TiCo2Hg (Fm-3m) was studied in DFT-LDA, where its mean Fermi velocity equals 2.792 10⁵ m/s.

A (11-20)-oriented surface of TlYS2 (R-3m) (5.9 Å slab) was studied in r2SCAN meta-GGA, where its ionization energy equals 4.40 eV.

Within DFT (PBEsol), a (0001)-oriented surface of Fe3Ni2 (R-3m) (8.1 Å slab) is found to have a net moment of 1.99 μB/atom.

A (11-20)-oriented surface of RuIr (R-3m) (4.1 Å slab) was studied in PET-OMAD-S (machine-learned potential), where its surface energy equals 3.25 J/m2.

Within bond-order (force field), a (110)-oriented surface of ZnTe (13.1 Å slab) is found to have a surface energy of 0.74 J/m2. Measurements on it find a surface energy of 0.56 J/m² ((110) face, fracture energy, fracture experiments).

The (110) surface of zinc-blende GaN (F-43m) (9.5 Å film) was studied in HSE06@PBE, where its ionization energy equals 6.67 eV. In experiments on GaN (P63mc), the ionisation energy is 7.5 eV (p-type; sum of electron affinity and band gap).

Within DFT (PBEsol), Co2Ag2Si3Ge (Pm) is found to have an energy of formation of -0.17 eV/atom.

A neutral V_Zn center in wurtzite ZnSe (P6_3mc) (Se-rich limit, 36-atom supercell) was studied in PET-OMat-S (machine-learned potential), where its defect formation energy equals 1.54 eV.